Computed values

At the DFT (r2SCAN) level, niobium monohydride (space group Cmme) shows a coherence length without defects in r2SCAN of 5825 nm, a London penetration depth without defects in r2SCAN of 44 nm, a product of λ and the phonons' mean square energy in r2SCAN of 1315 meV² and a logarithmic mean energy of the phonons that couple of 27.1 meV.